Computed values

tungsten disilicide [I4/mmm], complex of one W atom on an Si site and one Si vacancy by r²SCAN (remark: this method missed its lab check on diffusion in compounds; a lower path may exist; uses lower magnetic states in which it wasn't relaxed; may not be converged with the cell's size) -> activation energy of diffusion, formation plus migration (along c, stoichiometric crystal at 300 °C) 8.88 eV